Simulation summary

Hf2ZrSn3N8 (space group C2/m) / PW91 (remark: doubtful: it includes the strain energy of another functional's geometry) / energy of mixing from Hf3Sn3N8 and Zr3Sn3N8 in the R-3m structure 0.205 meV/atom
HfZr2Sn3N8 (space group C2/m) / SCAN (remark: doubtful: it includes the strain energy of another functional's geometry) / energy of mixing from Hf3Sn3N8 and Zr3Sn3N8 in the R-3m structure 0.806 meV/atom